Simulation summary

According to r2SCAN+rVV10, a (01-12) slab of rhombohedral K4HgCdTe2 (R-3m) has a specific surface energy of 0.28 J/m2.
At the r2SCAN+rVV10 level, the (101) surface of defect chalcopyrite CdAl2Te4 (I-4) shows a specific surface energy of 0.57 J/m2.
According to r2SCAN meta-GGA, a (211) slab of cubic Sr3Y2Mo3O6N6 (Ia-3) (remark: perhaps lowered by a distortion) has a specific surface energy of 1.49 J/m2.
At the r2SCAN+rVV10 level, a (331) slab of cubic lanthanum sulfide chloride (LaSCl) (F-43m) shows a specific surface energy of 0.58 J/m2.